Within transition-state theory on ωB97M-V//r²SCAN+rVV10, the reaction N-H* + HfCl4 → N-HfCl3* + HCl at a full inhibitor layer of pinacolborane (bound by HBpin + H* → BC6H12O2* + H2; 1.7 per nm²) on amorphous Si₃N₄ with surface densities of 4.3 NH₂ and 4.3 NH per nm² (surface cell area 1.16 nm², p = 10 Pa) (remark: not checked against measurements; its edge-sharing tetrahedra may be unusually reactive; one patch of a glass that a learned potential made; the separated products may be too high; the slab has a lower form; with estimated vibrations) is found to have an Arrhenius activation energy for desorption of the gaseous product at 250 °C of 0.50 eV and a decadic logarithm of the rate constant for release of the gaseous product from the surface in s⁻¹ at 250 °C of 11.0.
Within transition-state theory on optB88-vdW//r²SCAN+rVV10, the reaction O-H* + Mn(iPr-amd)2 → O-Mn(iPr-amd)* + HiPr-amd (Mn(iPr-amd)2 = bis(N,N'-diisopropylacetamidinato)manganese) on amorphous SiO₂ with 4.1 OH/nm² (surface cell area 1.45 nm², p = 10 Pa) (remark: not checked against measurements; an upper limit; one patch of a glass that a learned potential made; the slab has a lower form) is found to have an Arrhenius activation energy for desorption of the gaseous product at 250 °C of 1.89 eV and a decadic logarithm of the rate constant for release of the gaseous product from the surface in s⁻¹ at 250 °C of 1.6.
Within transition-state theory on ωB97M-V//r²SCAN+rVV10, the reaction Ru(dmbd)(CO)3 → Ru(dmbd)(CO)2* + CO (Ru(dmbd)(CO)3 = tricarbonyl(2,3-dimethylbutadiene)ruthenium) on hydroxylated (1̄11) surface of monoclinic HfO₂ with terminal and bridging OH coverages of 2.3 and 2.3 nm⁻², respectively (surface cell area 1.31 nm², p = 10 Pa) (remark: not checked against measurements; with estimated vibrations) is found to have an Arrhenius activation energy for desorption of the gaseous product at 250 °C of 0.58 eV and a decadic logarithm of the rate constant for release of the gaseous product from the surface in s⁻¹ at 250 °C of 8.1.
The reaction O-H* + Mo(NMe2)4 → O-Mo(NMe2)3* + HNMe2 (Mo(NMe2)4 = tetrakis(dimethylamido)molybdenum) on amorphous WO3 with 4.1 OH per nm² (a model of tungsten's native oxide) (1.46 nm² cell, gas at 10 Pa) was studied in transition-state theory on optB88-vdW//r²SCAN+rVV10 (remark: not checked against measurements; one patch of a glass that a learned potential made), where its Arrhenius activation energy for desorption of the gaseous product at 250 °C equals 0.89 eV and its decadic logarithm of the rate constant for release of the gaseous product from the surface in s⁻¹ at 250 °C equals 9.9.
Within transition-state theory on r²SCAN+rVV10, the reaction Si-H* + Hf(OiPr)4 → Si-OiPr* + HfH(OiPr)3 (Hf(OiPr)4 = tetraisopropoxohafnium) on dimerized Si(100)-(2×1) surface saturated with one H atom per dimer atom (surface cell area 2.36 nm², p = 10 Pa) (remark: not checked against measurements) is found to have an Arrhenius activation energy for desorption of the gaseous product at 250 °C of 1.04 eV, a log10 of the attempt frequency for desorption of the volatile product in s⁻¹ at 250 °C of 19.7 and a decadic logarithm of the rate constant for release of the gaseous product from the surface in s⁻¹ at 250 °C of 9.7.
The reaction Ru(PhEt)(Et-chd) → RuC8H12* + C8H10* (and then C8H10 leaves to the gas; Ru(PhEt)(Et-chd) = (1-ethyl-1,4-cyclohexadiene)(ethylbenzene)ruthenium) on amorphous Ta₂O₅ with 4.7 OH/nm² (surface cell area 1.27 nm², p = 10 Pa) was studied in transition-state theory on rev-vdW-DF2//r²SCAN+rVV10 (remark: not checked against measurements; one patch of a glass that a learned potential made; the slab has a lower form), where its Arrhenius activation energy for desorption of the gaseous product at 250 °C equals 0.50 eV and its decadic logarithm of the rate constant for release of the gaseous product from the surface in s⁻¹ at 250 °C equals 12.4.
Within transition-state theory on rev-vdW-DF2//r²SCAN+rVV10, the reaction Ru(C6H6)(chd) → Ru(C6H6)* + chd (Ru(C6H6)(chd) = (benzene)(1,3-cyclohexadiene)ruthenium) on hydroxylated monoclinic ZrO₂(1̄11) facet bearing 4.5 bridging OH groups per square nanometer (surface cell area 1.33 nm², p = 10 Pa) (remark: not checked against measurements) is found to have an Arrhenius activation energy for desorption of the gaseous product at 250 °C of 0.41 eV and a decadic logarithm of the rate constant for release of the gaseous product from the surface in s⁻¹ at 250 °C of 12.6.
Within transition-state theory on r²SCAN+rVV10, the reaction Ge-H* + Ru(EtCp)2 → Ge-Ru(EtCp)* + EtCpH (Ru(EtCp)2 = bis(ethylcyclopentadienyl)ruthenium) on 2×1 reconstruction of the Si₀.₅Ge₀.₅ (100) surface terminated with one hydrogen per dimerized atom (surface cell area 1.22 nm², p = 10 Pa) (remark: not checked against measurements; one random arrangement of the alloy) is found to have an Arrhenius activation energy for desorption of the gaseous product at 250 °C of 1.30 eV, a log10 of the attempt frequency for desorption of the volatile product in s⁻¹ at 250 °C of 19.6 and a decadic logarithm of the rate constant for release of the gaseous product from the surface in s⁻¹ at 250 °C of 7.1.